First-principles data

tetragonal Mg3BN3 (P4/mmm, tetragonal), Ga-for-B substitution (GaB), 1 in 8 by HSE06 hybrid DFT (remark: doubtful: it includes the strain energy of another functional's geometry) → substitution energy 3.47 eV
orthorhombic Al2Ti (Cmmm, orthorhombic), In-for-Ti substitution (InTi), 1 in 12 by r2SCAN meta-GGA → substitution energy 2.72 eV
monoclinic C6NH6Br3 (P2_1/m, monoclinic), S-for-Br substitution (SBr) (site 1 of 3), 1 in 6 by SevenNet-l3i5+D3(BJ) (machine-learned potential) → substitution energy 0.77 eV
orthorhombic HfLaNO2 (I2_12_12_1, orthorhombic), P-for-N substitution (PN), 1 in 6 by r2SCAN meta-GGA (remark: doubtful) → substitution energy 2.60 eV
trigonal GaMnMoC (P-3m1, trigonal), Cd-for-Ga substitution (CdGa), 1 in 8 by PET-OMat-S (machine-learned potential) → substitution energy 0.98 eV
TiAl3-type Pd3In (I4/mmm), Zr substituting for In, 1 in 8 by r²SCAN+SOC → substitution energy -1.17 eV
monoclinic Ca6Ge2O (P2_1/c, monoclinic), F-for-O substitution (FO), 1 in 4 by r²SCAN+D3(BJ) → substitution energy 1.24 eV
monoclinic Co4Mo4GeSi3 (C2, monoclinic), Ga-for-Si substitution (GaSi) (site 1 of 2), 1 in 9 by r2SCAN meta-GGA → substitution energy 0.85 eV
orthorhombic Fe3B4 (Immm, orthorhombic), C-for-B substitution (CB) (9-fold site), 1 in 20 by r²SCAN+rVV10 (remark: doubtful: it includes the strain energy of another functional's geometry) → substitution energy 1.90 eV
trigonal GaB2P2Sb (P3m1, trigonal), As-for-P substitution (AsP) (next to 3 B and 1 Ga), 1 in 8 by PET-OMat-S (machine-learned potential) → substitution energy 0.07 eV
tetragonal NbTaTi2C4 (I4/mmm, tetragonal), Si-for-C substitution (SiC) (next to 2 Nb, 2 Ta and 2 Ti), 1 in 16 by MS1 (remark: doubtful: it includes the strain energy of another functional's geometry) → substitution energy 3.99 eV
Ir2Pt (I4/mmm), Ga substituting for Pt, 1 in 9 by HSE06 hybrid DFT (remark: doubtful: it includes the strain energy of another functional's geometry) → substitution energy -1.46 eV